{"compound": "Zn on Mo's site in amorphous MoN", "system": "mean over sites", "method": "RPBE on r2SCAN geometries", "remark": "not checked against measurements; a learned potential made the glass; other atoms move most in some hops; only 2 sites gave a value; sites were chosen for an easy hop of the host's atom", "barrier to jump into a neighbouring Mo vacancy [eV]": 0.44}